DFT results

RPBE predicts that O diffusing along the (11-22)[1-100] STGB of hcp Ru (remark: the same calculation in r2SCAN missed its lab check) has a migration activation energy Em of the O interstitial along [1-100] of 1.03 eV and a migration activation energy Em of the O interstitial along [11-2-3] of 0.68 eV. RPBE gives O diffusion along the Σ7 (321)[-111] symmetric tilt grain boundary in fcc Rh (remark: the same calculation in r2SCAN missed its lab check) a migration activation energy Em of the O interstitial along [-111] of 0.40 eV and a migration activation energy Em of the O interstitial along [1-45] of 0.79 eV. DFT (PBEsol) gives O diffusion in fcc Cu (bulk) (remark: the same calculation in r2SCAN missed its lab check) a migration barrier of the interstitial O of 0.57 eV. DFT (PBEsol) gives O diffusion in bulk Mo (remark: the same calculation in r2SCAN missed its lab check; the saddle lies below the minimum in this method, so it's no true barrier) a migration barrier of the interstitial O of -0.07 eV. DFT (PBEsol) gives O diffusion along the coincidence interface of Rh(111) with Ta-terminated WC-type TaN(0001) (domain-matched at 16:13 surface unit cells, 13.9° twist, TaN carrying strains of 1.5% and 1.5%) (remark: the same calculation in r2SCAN missed its lab check; an idealized interface) a migration activation energy Em of the O interstitial along [-101] of 2.32 eV and a migration activation energy Em of the O interstitial along [1-21] of 2.32 eV.